First-principles data

At the transition-state theory on optB88-vdW//r²SCAN+rVV10 level, the reaction C5H9O2* + H2O → tBuCOOH + OH* at a full inhibitor layer of pivalic acid (bound by tBuCOOH + NH2* → C5H9O2* + NH3; 3.4 per nm²) on amorphous Si₃N₄ surface with 4.3 NH₂ nm⁻² and 4.3 NH nm⁻² (1.16 nm² cell, gas at 10 Pa) (remark: r2SCAN+rVV10 missed its lab check on layers' densities and losses; a higher saddle may lie on the way; its edge-sharing tetrahedra may be unusually reactive; one patch of a glass that a learned potential made; the slab has a lower form) shows an E_a(from adsorbed state, 250 °C) in the Arrhenius rate law of 0.95 eV, a base-10 logarithm of the unimolecular rate constant from the adsorbed state in s⁻¹ at 250 °C of 2.1, a log10(k_−1/s⁻¹) for the reverse step at 250 °C of -3.4 and a log10 of the reaction probability per impingement at T = 250 °C of -11.2.
At the transition-state theory on ωB97M-V//r²SCAN+rVV10 level, the reaction O-H* + HfCl4 → O-HfCl3* + HCl at a full inhibitor layer of bis(dimethylamino)dimethylsilane (bound by SiMe2(NMe2)2 + H* → SiC4H12N* + C2H7N; 2.1 per nm²) on amorphous SiO₂ surface with an OH density of 4.1 nm⁻² (1.45 nm² cell, gas at 10 Pa) (remark: not checked against measurements; from a constrained structure, not a true saddle; one patch of a glass that a learned potential made; the slab has a lower form; the top may be a constrained point on the way into the layer; with estimated vibrations) shows an E_a(from adsorbed state, 250 °C) in the Arrhenius rate law of 0.63 eV, a base-10 logarithm of the unimolecular rate constant from the adsorbed state in s⁻¹ at 250 °C of 7.1, a log10(k_−1/s⁻¹) for the reverse step at 250 °C of 9.5 and a log10 of the reaction probability per impingement at T = 250 °C of 0.0.
At the transition-state theory on optB88-vdW//r²SCAN+rVV10 level, the reaction [C4H9S]* + Mo(cht)(CO)3 → [C4H9S]Mo(cht)(CO)2* + CO (Mo(cht)(CO)3 = tricarbonyl(cycloheptatriene)molybdenum) at a full inhibitor layer of butanethiol (bound by BuSH → C4H9S* + ½ H2; 5.6 per nm²), less one molecule per cell, on clean (100) surface of TiN (1.78 nm² cell, gas at 10 Pa) (remark: not checked against measurements; a higher saddle may lie on the way; from a constrained structure, not a true saddle; the reference layer relaxed to a lower form; the true top may be higher; with estimated vibrations) shows an E_a(from adsorbed state, 250 °C) in the Arrhenius rate law of 3.00 eV, a base-10 logarithm of the unimolecular rate constant from the adsorbed state in s⁻¹ at 250 °C of -18.1 and a log10 of the reaction probability per impingement at T = 250 °C of -30.0.
At the transition-state theory on rev-vdW-DF2//r²SCAN+rVV10 level, the reaction C6H6N* + NH3 → aniline + NH2* at a full inhibitor layer of aniline (bound by aniline → C6H6N* + ½ H2; 1.9 per nm²) on clean Ru(0001) surface (1.57 nm² cell, gas at 10 Pa) (remark: r2SCAN+rVV10 missed its lab check on layers' densities and losses) shows an E_a(from adsorbed state, 250 °C) in the Arrhenius rate law of 0.18 eV, a base-10 logarithm of the unimolecular rate constant from the adsorbed state in s⁻¹ at 250 °C of 11.1, a log10(k_−1/s⁻¹) for the reverse step at 250 °C of 13.0, an E_a for desorption of the gaseous product (Arrhenius, 250 °C) of 2.41 eV, a common logarithm of k_des in s⁻¹ for the volatile product at 250 °C of -3.8 and a log10 of the reaction probability per impingement at T = 250 °C of -15.6.